## ErAu2In (Fm-3m)
PBEsol results
shear modulus μ: 26 GPa
elastic modulus: 73 GPa